First-principles data

Q: What does r²SCAN+rVV10 give for triclinic Sr5Se7 [P-1]?
A: The average QTAIM atomic volume of Sr is 20.2 Å³ and the average QTAIM atomic volume of Se is 39.4 Å³.

Task: estimate the r2SCAN result for tetragonal SnPd2Ni2Si [P4mm].
Answer: average QTAIM atomic volume of Ni 11.9 Å³, average QTAIM atomic volume of Pd 17.2 Å³, average QTAIM atomic volume of Sn 16.6 Å³ and average QTAIM atomic volume of Si 10.6 Å³

Task: estimate the r2SCAN result for Rh2HfAl [P4/mmm].
Answer: average QTAIM atomic volume of Rh 21.0 Å³, average QTAIM atomic volume of Hf 12.3 Å³ and average QTAIM atomic volume of Al 7.3 Å³

Q: What does r²SCAN+U+rVV10 give for triclinic MnPb2CsBr8 [P-1]?
A: The average QTAIM atomic volume of Cs is 38.5 Å³, the average QTAIM atomic volume of Pb is 25.1 Å³, the average QTAIM atomic volume of Mn is 10.8 Å³ and the average QTAIM atomic volume of Br is 36.9 Å³.

Task: estimate the r2SCAN result for Sc3Ni3Si [C2/m].
Answer: average QTAIM atomic volume of Sc 11.6 Å³, average QTAIM atomic volume of Ni 20.0 Å³ and average QTAIM atomic volume of Si 17.2 Å³

Q: What does r²SCAN+rVV10 give for monoclinic MgBiAgTe3 [P2_1/m]?
A: The average QTAIM atomic volume of Ag is 20.5 Å³, the average QTAIM atomic volume of Bi is 27.6 Å³, the average QTAIM atomic volume of Mg is 7.2 Å³ and the average QTAIM atomic volume of Te is 40.3 Å³.

Task: estimate the r2SCAN result for hexagonal ZnHf3C2 [P6_3/mmc].
Answer: average QTAIM atomic volume of Hf 13.0 Å³, average QTAIM atomic volume of Zn 23.6 Å³ and average QTAIM atomic volume of C 13.9 Å³

Task: estimate the r2SCAN result for Remeika phase Sn13Co4Sm3.
Answer: average QTAIM atomic volume of Sm 19.4 Å³, average QTAIM atomic volume of Co 15.2 Å³ and average QTAIM atomic volume of Sn 24.2 Å³

Task: estimate the r2SCAN result for Y2Rh5P2 [P4/mmm].
Answer: average QTAIM atomic volume of Y 13.4 Å³, average QTAIM atomic volume of Rh 17.8 Å³ and average QTAIM atomic volume of P 14.4 Å³

Q: What does r²SCAN+U give for orthorhombic FeY2O5 [Pnma]?
A: The average QTAIM atomic volume of Y is 12.4 Å³, the average QTAIM atomic volume of Fe is 8.1 Å³ and the average QTAIM atomic volume of O is 14.5 Å³.

Q: What does r2SCAN give for Ca2Pt4Ga3As [P-4m2]?
A: The average QTAIM atomic volume of Ca is 13.6 Å³, the average QTAIM atomic volume of Pt is 24.6 Å³, the average QTAIM atomic volume of Ga is 14.3 Å³ and the average QTAIM atomic volume of As is 18.3 Å³.

Task: estimate the r2SCAN result for Ni3PtSi4 [P21/m].
Answer: average QTAIM atomic volume of Ni 12.0 Å³, average QTAIM atomic volume of Pt 19.9 Å³ and average QTAIM atomic volume of Si 11.5 Å³